Calculated properties

Task: estimate the PET-OMat-S (machine-learned potential) result for Na$_{3}$Sr$_{2}$CaSb$_{2}$Bi in Amm2 (remark: without LO-TO splitting).
Answer: top zone-centre optical mode 195 1/cm

Q: What does DFT-PBEsol give for Zr2MoGe2 in P4/mbm (remark: without LO-TO splitting)?
A: The top zone-centre optical mode is 299 1/cm.

Task: estimate the r2SCAN+D3(BJ) result for TaMnTe$_{2}$ in P2$_{1}$/c (remark: without LO-TO splitting).
Answer: top zone-centre optical mode 338 1/cm

Q: What does PET-OMat-S (machine-learned potential) give for HfNi$_{8}$ in I4/mmm (remark: without LO-TO splitting)?
A: The top zone-centre optical mode is 270 1/cm.

Task: estimate the DFT-PBEsol result for ordered Ba$_{0.8}$Sr$_{0.2}$Au in P4/mmm (remark: without LO-TO splitting).
Answer: top zone-centre optical mode 125 1/cm

Q: What does DFT-r2SCAN give for CoPt$_{3}$Cu$_{3}$ in R3m (remark: without LO-TO splitting)?
A: The top zone-centre optical mode is 265 1/cm.

Task: estimate the MACE-MPA-0 (machine-learned potential) result for La$_{2}$Pt$_{3}$PdSn$_{2}$ in P3m1 (remark: without LO-TO splitting).
Answer: top zone-centre optical mode 157 1/cm

Q: What does PET-OMat-S (machine-learned potential) give for Mg$_{3}$Sc$_{3}$Pd$_{2}$Au in P$\bar{6}$2m (remark: without LO-TO splitting)?
A: The top zone-centre optical mode is 294 1/cm.

Task: estimate the DFT-PBEsol result for Ir2MnTe6 in C2/m (remark: without LO-TO splitting).
Answer: top zone-centre optical mode 252 1/cm

Q: What does MACE-MPA-0 (machine-learned potential) give for La3Zn2Sn2 in Immm (remark: without LO-TO splitting)?
A: The top zone-centre optical mode is 206 1/cm.

Task: estimate the MACE-MPA-0 (machine-learned potential) result for AgCuAl$_{2}$Te$_{4}$ in I$\bar{4}$2m (remark: without LO-TO splitting).
Answer: top zone-centre optical mode 295 1/cm

Task: estimate the DFT-PBEsol result for BaSrRhO$_{3}$ in C2/m (remark: without LO-TO splitting).
Answer: top zone-centre optical mode 731 1/cm

Q: What does SevenNet-l3i5 (machine-learned potential) give for LaFe$_{2}$PN in Cmcm (remark: without LO-TO splitting)?
A: The top zone-centre optical mode is 390 1/cm.

Task: estimate the DFT-PBEsol result for LaY$_{5}$Bi$_{6}$ in C2/m (remark: without LO-TO splitting).
Answer: top zone-centre optical mode 164 1/cm

Task: estimate the DFT-PBEsol result for Ti$_{3}$Co$_{2}$Cu$_{3}$ in P$\bar{6}$2m (remark: without LO-TO splitting).
Answer: top zone-centre optical mode 291 1/cm

Task: estimate the MACE-MPA-0 (machine-learned potential) result for Mg$_{5}$Sc$_{3}$ in I4/mmm (remark: without LO-TO splitting).
Answer: top zone-centre optical mode 246 1/cm